According to PET-OMat-S (machine-learned potential), orthorhombic GdCo2Ni3 [Cmmm, no. 65] (remark: not the ground state) has an atomic volume of 14 Å³/atom.